Computed values

InAlS3 (R3c), -4.5% uniaxial strain along [0001], other dimensions held / DSH / calculated direct band gap: 3.329 eV
AlCo2Fe (Fm-3m, #225) / PBEsol+SOC / magnetization M: 1.23 μB per atom; vs experiment: saturation moment per atom 1.3 μB (Heusler, polycrystal, 4.2 K, SQUID magnetometry)
NaGaAs (C2/m), -1% biaxial strain in the (001) plane / BEEF-vdW (remark: doubtful: the pseudopotential, basis or grid may have caused an error) / lowest optical-branch frequency at the BZ center (negative for an imaginary mode): 29.23 cm⁻¹
C2GeSi2Sn5 (Cm, #8) / HISS / atomic volume: 21.8 Å3/atom
Cd2Si2Y (I4/mmm, #139) / GGA-PBEsol / formation enthalpy: -0.24 eV/atom
Ti3C2 (P-3m1), on the lattice of Zr3C2 / r²SCAN (remark: doubtful: a control may not isolate what it is meant to, or may not be quite as described) / ρ × λ parallel to the c axis: 42.30 10⁻¹⁶ Ω m²
AgCu (Pm-3m, #221) / SCAN / density of states N(E) averaged over approximately E_F ± 0.2 eV: 0.276 states/eV per atom / average v_F: 13.11 10⁵ m/s
Ag3NbSe3Te (R3m, #160) / WC / electron effective mass m*: 1.17 m_0
MoNbZr (I4mm, #107) / optB88-vdW / density of states N(E) averaged over approximately E_F ± 0.2 eV: 1.189 states/eV per atom / average v_F: 3.278 10⁵ m/s
half-Heusler IrNbSn, biaxial ε_∥ = +0.8%, (001) plane / HSE / calculated electronic band gap: 1.29 eV
SrYAgSSe2 (Cmcm) / r²SCAN (remark: without LO-TO splitting) / maximum zone-center phonon frequency (no LO-TO splitting): 252 cm⁻¹
AuIn2Pd (P-3m1, #164) / PET-OMat-S (machine-learned potential) / B_0: 71 GPa
AlGaI8Li2 (C2, #5), uniaxial [001] strain of +0.75% / DD-PBE0 / calculated electronic band gap: 4.89 eV
InN3Sc2 (Immm, #71) / GGA-PBEsol (remark: without LO-TO splitting) / maximum zone-center phonon frequency (no LO-TO splitting): 547 cm⁻¹
O3PbW (Pm-3m, #221) / AM05 / atomic volume: 12.6 Å3/atom
CaO6SrZr2 (Imm2, #44) / HSE03+SOC / atomic volume: 13.4 Å3/atom